Formula & Symmetry & Method & Magnetic moment [Bohr magnetons per atom] \\
\hline
Li-Pd-Sn compound LiPd$_2$Sn & Fm$\bar{3}$m & r²SCAN & 0.00 \\